formula & space group & case & theory & remark & result \\
\hline
beta-Si$_{3}$N$_{4}$ & - & point defect $\mathrm{Rh_{Si}}$, charge 0, spin 1/2, about Cs symmetry, nucleus: Rh with 4 N at 1.84 to 2.00 Å, part of the defect and with the most spin & DD-PBE0 on HSE06 geometries & - & Voronoi spin population of the atom 0.570 electrons \\
initially bare amorphous InGaZnO4, then modified (added HCl: 6.0 per nm²) & - & recoil ejection of ZnCl from the surface, kick along the outward normal to the group ZnCl as a whole, which has 1 Zn-O and 2 Zn-Cl bonds to the surface and whose Zn lies 1.76 Å below the highest atom, 1.16 nm² cell at 0 K & RPBE on r2SCAN geometries & not checked against measurements; a learned potential made the glass & frozen-fragment dissociation energy for loss of neutral ZnCl 4.70 eV \\
reaction AlH3(N(CH3)3)* → AlH3* + N(CH3)3* on Al/Ni-terminated NiAl(110) precovered with 1.2 iPr-amd per nm² & - & 1.64 nm² cell, iPr-amd: N,N'-diisopropylacetamidinate & r2SCAN+rVV10//rev-vdW-DF2 & the same calculation in rev-vdW-DF2 missed its lab check on clean surfaces' barriers; only an estimate, as no saddle converged & intrinsic activation energy of the surface step, from the adsorbed reactant 0.87 eV; transition-state energy relative to the gas-phase reactant -1.06 eV \\
Fe adatom on free-standing monolayer h-BN & - & - & hybrid DFT (HSE06) & such sites, shapes and spins missed their lab check & net spin magnetic moment (q = +1) 3 Bohr magnetons; nearest-neighbour Fe–N distance in charge state +1 2.28 angstrom; net Bader charge of Fe in the +1 charge state 0.82 e; net spin magnetic moment (q = 0) 4 Bohr magnetons; nearest-neighbour Fe–B distance in charge state 0 3.99 angstrom; net Bader charge of Fe in the 0 charge state 0.03 e \\
the gas-phase dissociative ionization e⁻ + SnH2(NMe2) → SnH2 + NMe2⁺ (rearranged) + 2 e⁻ & - & - & PBE0-D3(BJ)//ωB97X-D3(BJ) & not checked against measurements & 0 K thermochemical limit for the reaction 7.48 eV \\
clean β-Ga$_{2}$O$_{3}$(010) slab & - & Ga atom (in C2H6Ga; bonded to 2 C, and to 2 O of the surface) of reacted GaMe3 (split into C2H6Ga (on O) and CH3 (on Ga)), adsorption density 0.73 nm⁻² & HSE06 ΔSCF on r2SCAN+rVV10 geometries & its lab check passed, but had no case like this; the surface is metastable, as it has a lower form; other products may be lower & Ga 2p3/2 binding energy shift relative to the substrate peak -0.28 eV \\
gas-phase dissociative ionization e⁻ + Co(CO)(NO)(CNMe) → Co(CO)(NO)⁺ + CNMe + 2 e⁻ & - & CNMe: methyl isocyanide & CCSD(T)//ωB97X-D3(BJ) & not checked against measurements; some of this molecule's thresholds have a large triples correction & 0 K thermochemical limit for the reaction 9.32 eV \\
HfZrO$_{4}$ & Pc & point defect $\mathrm{Mn_{Hf}}$, polar orthorhombic phase, Hf and Zr in alternate (001) planes, charge -1, spin 2, about C1 symmetry, nucleus: O with 1 Mn at 1.93 Å, 1 Hf at 2.14 Å and 1 Zr at 2.19 Å, 1.93 Å from the atom with the most spin & r2SCAN on HSE06 geometries & - & nuclear quadrupole coupling constant of ¹⁷O -3.58 MHz; Voronoi spin population of the atom 0.014 electrons \\
Pca2₁ ZrO$_{2}$ with Mg on 6.25% and W on 6.25% of the cation sites & - & cell relaxed to zero stress, single Zr$_{28}$Mg$_{2}$W$_{2}$O$_{64}$ SQS, all units switched together through Pbcm, oxygen penetrating the cation planes & DFT (r2SCAN) & not checked against measurements & energy barrier for polarization reversal 128.1 meV per formula unit; energy difference between the reversed and initial states at fixed dopant positions 2.7 meV per formula unit; ½ΔP on switching, c-axis component 70.7 μC cm⁻² \\
a-In-Ga-O (cation ratio In:Ga = 3:1) & - & In atom (with a share of the trapped electrons; neighbours O at 2.12, 2.18, 2.18, 2.30 and 2.45 Å; nearest metal Ga at 3.12 Å; 2.07 Å from the defect) at an O vacancy (charge 0; the missing O was bonded to 2 In and 1 Ga; nearest metals In at 1.9 Å, In at 2.1 Å, Ga at 2.1 Å, In at 3.4 Å and In at 3.5 Å) & r2SCAN ΔSCF & not checked against measurements; a learned potential made the glass; it may ionize in a larger cell & indium 3d core-level binding energy minus its mean value in the film without defects -0.26 eV \\
amorphous In-Ga-Zn oxide (In:Ga:Zn = 3:2:1) & - & O atom (bonded to 1 In, 1 Ga and 1 Zn; 3.99 Å from the defect) at interstitial H (charge +1; as a hydroxyl; nearest metals Zn at 2.4 Å, In at 2.5 Å, Zn at 2.5 Å, Ga at 2.6 Å and Zn at 2.7 Å) & DFT (r2SCAN) & such values missed their lab check; a learned potential made the glass & ¹⁷O C_Q 5.42 MHz; asymmetry η$_{Q}$ of the quadrupole coupling tensor 0.64 \\
amorphous In-Zn oxide (In:Zn = 1:2) & - & Zn atom (neighbours O at 1.96, 2.00, 2.03 and 2.04 Å; nearest metal Zn at 2.60 Å; 2.56 Å from the defect) at interstitial H (charge +1; as a hydroxyl; nearest metals Zn at 2.5 Å, Zn at 2.6 Å, Zn at 2.6 Å, Zn at 2.7 Å and Zn at 2.9 Å) & HSE06 ΔSCF on r2SCAN geometries & not checked against measurements; a learned potential made the glass; without the cell's charged background, about 0.2 eV higher per unit of positive charge & zinc 2p core-level binding energy minus its mean value in the film without defects 0.38 eV \\